DFT results

## ordered Ga₀.₂₅Al₀.₇₅P in P4̄3m, Ba substitutional on Al (Ba_Al), atomically ordered alloy
DD-RSH-CAM results
shortest Ba–P bond length, q = +2: 2.95 Å
magnitude of the Ba displacement from its lattice site for defect charge +2: 0.86 Å
shortest Ba–P bond length, q = +1: 2.84 Å
magnitude of the Ba displacement from its lattice site for defect charge +1: 0.82 Å
shortest Ba–P bond length, q = 0: 2.82 Å
magnitude of the Ba displacement from its lattice site for defect charge 0: 0.70 Å